Simulation summary

Formula	Symmetry	Method	Average electron effective mass [mₑ]
Mg3Al2Se6	R3	PBEsol	0.22